- Nb2Ru [#139]: PBEsol E_form -0.17 eV atom⁻¹
- zinc (Zn) [#166], substitutional Cd (site 1 of 2), 16.7% Cd doping: HLE17 density of states N(E) averaged over approximately E_F ± 0.4 eV 0.282 states/eV per atom